Computed values

[DD-PBE0 on HSE06 geometries] c-diindium trioxide, tin atom occupying an indium lattice site paired with interstitial oxygen, charge 0, spin 1/2, on the In site with 6 O at a mean 2.19 Å, about C1 symmetry, nucleus: In with 6 O at 2.12 to 2.28 Å, 2.53 Å from the atom with the most spin (remark: this charge is never the stable one; the isotropic part lacks core polarization): ¹¹⁵In isotropic hyperfine constant = -103 MHz, axial component of the ¹¹⁵In hyperfine tensor, (A∥ − a_iso)/2 = 3.39 MHz